GGA-PBE predicts that YTe₅ in P4/nmm, No. 129 has a cell volume per atom of 34 Å3/atom.

r²SCAN gives Cs₂NaBiCl₆ in Fm3̄m, No. 225 an ε_∞ of 2.97.